Crystal, Space group, Case, Functional, Remark, Surface energy [J m-2]
V4Pd5, "I4/mmm, #139", "(001) facet, thickness t = 3.7 Å", HISS, doubtful: it includes the strain energy of another functional's geometry, 1.6
Zr2Ge, "I4/mmm, #139", "(100) facet, thickness t = 3.9 Å", PBEsol, -, 1.9
Au3Sn2Bi, "P21/m, #11", "(100) facet, thickness t = 14.4 Å", LDA, doubtful: it includes the strain energy of another functional's geometry, 0.7
LaAg2Sn, "P63/mmc, #194", "(10-10) facet, thickness t = 12.4 Å", PBEsol, -, 1.1
Co3Pt, "I4/mmm, #139", "(100) facet, thickness t = 7.2 Å", MEAM (force field), -, 2.3
BaCdOS, "P63mc, #186", "(11-20) facet, thickness t = 6.3 Å", r2SCAN, -, 0.6
VHf2TaC4, "R-3m, #166", "(11-20) facet, thickness t = 4.7 Å", r2SCAN, -, 3.6
Mg5In, "Amm2, #38", "(100) facet, thickness t = 4.8 Å", r2SCAN, -, 0.8
MgCoGa2, "P21/c, #14", "(010) facet, thickness t = 7.1 Å", HISS, doubtful: it includes the strain energy of another functional's geometry, 1.6
Ba8Pt3Pd2, "C2/m, #12", "(110) facet, thickness t = 7.6 Å", r2SCAN, -, 0.4
Na4AgCl5, "R-3m, #166", "(11-20) facet, thickness t = 4.0 Å", PBEsol, -, 0.3
LiNbO3-type magnesium metatitanate, "R3c, #161", "(11-20) facet, thickness t = 7.6 Å", LDA, doubtful: it includes the strain energy of another functional's geometry, 1.6
Ru5Ni2, "R-3m, #166", "(11-20) facet, thickness t = 4.0 Å", HSE06, doubtful: it includes the strain energy of another functional's geometry, 2.7
CsTeSe3, "P21/c, #14", "(001) facet, thickness t = 19.6 Å", HSE06, -, 0.1
W2Mo13, "P-1, #2", "(100) facet, thickness t = 10.2 Å", HSE06, doubtful: it includes the strain energy of another functional's geometry, 3.6
Sr2Ag, "C2/m, #12", "(010) facet, thickness t = 8.6 Å", rev-vdW-DF2, doubtful: it includes the strain energy of another functional's geometry, 0.6